{"formula": "cubic CaZrO3", "xc": "r²SCAN", "conduction-band effective mass [mₑ]": 0.53}
{"formula": "MgZnAl4O8", "sg": "F-43m", "case": "+2.25% biaxial strain in the (001) plane", "xc": "LDA", "conduction-band effective mass [mₑ]": 0.35}
{"formula": "LaYSc2O6", "sg": "P-3m1", "case": "+3% biaxial strain in the (10-10) plane", "xc": "GGA-PBE", "conduction-band effective mass [mₑ]": 0.99}
{"formula": "HfPtS4", "sg": "P2/m", "xc": "LDA (VWN)", "conduction-band effective mass [mₑ]": 0.43}
{"formula": "ScGa2AlO6", "sg": "Cm", "xc": "GGA-PBEsol", "conduction-band effective mass [mₑ]": 0.35}
{"formula": "SrAl2B2O7", "sg": "R32", "xc": "r²SCAN", "conduction-band effective mass [mₑ]": 0.54}
{"formula": "K2MgSnF6", "sg": "C2/m", "xc": "GGA-PBE", "remark": "doubtful", "conduction-band effective mass [mₑ]": 1.12}
{"formula": "In2SeS", "sg": "P21/m", "xc": "PBE+D3(BJ)", "conduction-band effective mass [mₑ]": 0.25}
{"formula": "ScTaO4", "sg": "P2_1", "case": "+4.5% isotropic strain within the (100) plane", "xc": "r²SCAN", "conduction-band effective mass [mₑ]": 1.57}
{"formula": "YInN2", "sg": "R-3m", "case": "fixed ScInN2 cell", "xc": "GGA-PBE", "conduction-band effective mass [mₑ]": 0.35}
{"formula": "MgZrO3", "sg": "P4mm", "xc": "mBJ", "remark": "doubtful", "conduction-band effective mass [mₑ]": 1.07}
{"formula": "LiAlO2", "sg": "P41212", "xc": "mBJ", "conduction-band effective mass [mₑ]": 0.56}
{"formula": "SrAl2ZrO6", "sg": "Imm2", "case": "at 6 GPa", "xc": "GGA-PBE", "conduction-band effective mass [mₑ]": 1.19}
{"formula": "ordered In0.5Ga0.25Al0.25N", "sg": "P3m1", "case": "-1% isotropic strain within the (0001) plane", "xc": "MS2", "conduction-band effective mass [mₑ]": 0.09}
{"formula": "PbCd4S4Se", "sg": "I-4m2", "xc": "LDA", "conduction-band effective mass [mₑ]": 0.19}
{"formula": "ordered Mg0.4Hg0.6S0.8Se0.2", "sg": "R3m", "xc": "GGA-PBEsol", "conduction-band effective mass [mₑ]": 0.07}
{"formula": "InGaO3", "sg": "R3c", "case": "-3% isotropic strain within the (0001) plane", "xc": "AM05", "conduction-band effective mass [mₑ]": 0.19}
{"formula": "NaCuO", "sg": "I4/mmm", "xc": "GGA-PBE", "conduction-band effective mass [mₑ]": 0.64}
{"formula": "Ta3VO10", "sg": "Pm", "xc": "GGA-PBEsol", "remark": "doubtful", "conduction-band effective mass [mₑ]": 1.53}
{"formula": "Sn3Ge3N8", "sg": "C2", "xc": "RPBE", "conduction-band effective mass [mₑ]": 0.13}
{"formula": "Na2PdC2", "sg": "P-3m1", "xc": "LDA", "conduction-band effective mass [mₑ]": 0.20}
{"formula": "ordered W0.25Mo0.75O3", "sg": "Pm", "xc": "r²SCAN+rVV10", "conduction-band effective mass [mₑ]": 0.95}
{"formula": "In8P5As3", "sg": "Pm", "xc": "r²SCAN", "conduction-band effective mass [mₑ]": 0.04}
{"formula": "ScGaO3", "sg": "R3c", "xc": "PW91", "conduction-band effective mass [mₑ]": 0.50}
{"formula": "ordered Ge1.5Si1.5N4", "sg": "C2", "case": "-3% isotropic strain within the (100) plane", "xc": "GGA-PBE", "conduction-band effective mass [mₑ]": 0.45}
{"formula": "ordered Sc0.5Al0.5N", "sg": "P3m1", "xc": "GGA-PBE", "conduction-band effective mass [mₑ]": 1.02}
{"formula": "B6N5P", "sg": "R32", "case": "at 1 GPa", "xc": "optB88-vdW", "conduction-band effective mass [mₑ]": 0.69}
{"formula": "ordered SnSr0.5Ca0.5Zr2O6", "sg": "I4/mmm", "xc": "LDA", "conduction-band effective mass [mₑ]": 0.46}
{"formula": "Mg6S3SeTe2", "sg": "Pmm2", "xc": "GGA-PBEsol", "conduction-band effective mass [mₑ]": 0.23}
{"formula": "ordered CsPbCl0.5Br2.5", "sg": "Fmm2", "case": "-1.6% isotropic strain within the (010) plane", "xc": "GGA-PBEsol", "conduction-band effective mass [mₑ]": 0.23}
{"formula": "polar orthorhombic HfO2", "sg": "Pca2_1", "xc": "rev-vdW-DF2", "conduction-band effective mass [mₑ]": 1.96}
{"formula": "Rb2BiNbO6", "sg": "Fm-3m", "xc": "r²SCAN", "conduction-band effective mass [mₑ]": 0.24}